{"compound": "monoclinic MgWO4", "method": "AMSET without the carriers' screening of phonons (r2SCAN's bands fitted to HSE06's, with spin-orbit coupling)", "hole mobility at 900 K (AMSET) [cm²/Vs]": 0.0, "maximum p-type power factor at 900 K from AMSET [μW/(cm K²)]": 2.6, "thermoelectric power from AMSET for 10¹⁹ holes/cm³ at 900 K [μV/K]": 642, "maximum p-type thermoelectric figure of merit at 900 K (assumed κL)": 0.23, "hole mobility μh at 900 K along the second-highest-mobility axis (AMSET) [cm²/Vs]": 0.0, "Fröhlich scattering rate for holes in the pristine material at 900 K [per ps]": 980.3}
{"compound": "Mg2ZnTe3", "space_group": "Cc", "method": "AMSET without the carriers' screening of phonons (r2SCAN's bands fitted to HSE06's, with spin-orbit coupling)", "hole mobility at 900 K (AMSET) [cm²/Vs]": 8, "maximum p-type power factor at 900 K from AMSET [μW/(cm K²)]": 10.4, "thermoelectric power from AMSET for 10¹⁹ holes/cm³ at 900 K [μV/K]": 468, "maximum p-type thermoelectric figure of merit at 900 K (assumed κL)": 0.67, "hole mobility μh at 900 K along the second-highest-mobility axis (AMSET) [cm²/Vs]": 8, "Fröhlich scattering rate for holes in the pristine material at 900 K [per ps]": 237.0}
{"compound": "In3AlP4", "space_group": "P-43m", "method": "AMSET without the carriers' screening of phonons (r2SCAN's bands fitted to HSE06's, with spin-orbit coupling)", "hole mobility at 900 K (AMSET) [cm²/Vs]": 22, "maximum p-type power factor at 900 K from AMSET [μW/(cm K²)]": 51.6, "thermoelectric power from AMSET for 10¹⁹ holes/cm³ at 900 K [μV/K]": 523, "maximum p-type thermoelectric figure of merit at 900 K (assumed κL)": 1.83, "hole mobility μh at 900 K along the second-highest-mobility axis (AMSET) [cm²/Vs]": 22, "Fröhlich scattering rate for holes in the pristine material at 900 K [per ps]": 108.2}